With ωB97M-V//ωB97X-D3(BJ), we obtain for gaseous WO(OMe)⁺ (cation of: methoxooxotungsten) (remark: a ground state's spin is unsure) a spin multiplicity of the lowest electronic state of 3.
With ωB97M-V//PBE0-D3(BJ), we obtain for gaseous ZrBr (remark: spin-orbit coupling is treated only roughly; a ground state's spin is unsure) a ground-state spin multiplicity, M = 2S + 1 of 4.
Calculations on gaseous Cu(iPrCp)2 with ωB97M-V//PBE0-D3(BJ) yield a ground-state spin multiplicity, M = 2S + 1 of 2.
With ωB97M-V//PBE0-D3(BJ), we obtain for gaseous Ir(MeCp)(C2H4)2 a ground-state spin multiplicity, M = 2S + 1 of 1.
Calculations on gaseous CoH(CO)2⁺ (cation of: dicarbonylhydridocobalt) with ωB97M-V//ωB97X-D3(BJ) yield a spin multiplicity of the lowest electronic state of 2.
Calculations on gaseous HCS⁻ (anion of: thioformyl radical) with ωB97M-V//ωB97X-D3(BJ) yield a spin multiplicity of the lowest electronic state of 1.
Calculations on gaseous YH (name: yttrium monohydride) with ωB97M-V//ωB97X-D3(BJ) yield a spin multiplicity of the lowest electronic state of 1.
With ωB97M-V//ωB97X-D3(BJ), we obtain for gaseous Rh(PF3)⁺ (cation of: (trifluorophosphine)rhodium) a spin multiplicity of the lowest electronic state of 3.
Calculations on gaseous RuI3⁻ (anion of: ruthenium triiodide) with ωB97M-V//ωB97X-D3(BJ) yield a spin multiplicity of the lowest electronic state of 5.
Calculations on gaseous Ru(OMe)3⁺ (cation of: trimethoxoruthenium) with ωB97M-V//ωB97X-D3(BJ) yield a spin multiplicity of the lowest electronic state of 3.
With ωB97M-V//ωB97X-D3(BJ), we obtain for gaseous Cu(NH3)⁺ (cation of: amminecopper) a spin multiplicity of the lowest electronic state of 1.
Calculations on gaseous Al(AsH3) (name: (arsine)aluminium) with ωB97M-V//ωB97X-D3(BJ) yield a spin multiplicity of the lowest electronic state of 2.
Calculations on gaseous HfCl(OEt)⁻ (anion of: chloro(ethoxo)hafnium) with ωB97M-V//ωB97X-D3(BJ) yield a spin multiplicity of the lowest electronic state of 2.
With ωB97M-V//ωB97X-D3(BJ), we obtain for gaseous ReH⁻ (anion of: rhenium monohydride) a spin multiplicity of the lowest electronic state of 6.
With ωB97M-V//ωB97X-D3(BJ), we obtain for gaseous Ta(OEt)3⁻ (anion of: triethoxotantalum) (remark: the ion is at best metastable) a spin multiplicity of the lowest electronic state of 2.
Calculations on gaseous Mo(EtCp)(CO)⁺ (cation of: carbonyl(ethylcyclopentadienyl)molybdenum) with ωB97M-V//ωB97X-D3(BJ) yield a spin multiplicity of the lowest electronic state of 3.